DFT results

Compound  Symmetry  System  Method  Shortest W–As bond length, q = +1 [Å]  Displacement of W from the lattice site in charge state +1 [Å]  Shortest W–As bond length, q = 0 [Å]  Displacement of W from the lattice site in charge state 0 [Å]  Shortest W–As bond length, q = -1 [Å]  Displacement of W from the lattice site in charge state -1 [Å]
Ga₇AlAs₈  #216  W_Ga defect, ordered alloy, Wyckoff position 4a, coordinated by 4 As at an average distance of 2.46 Å  DD-RSH-CAM  2.45  0.05  2.47  0.10  2.41  0.02